DFT results

* (10$\bar{1}$0)-oriented Al$_3$RuSc$_2$ surface in No. 194, 4.6 Å film: r²SCAN average distance from each atom to its closest neighbor 2.724 angstrom, distance between the top and bottom atomic planes of the slab 3.193 angstrom, shortest interatomic distance 2.605 angstrom
* Li2SrSe2 in P-3m1: SG4 ΔE$_f$ -1.5 eV atom⁻¹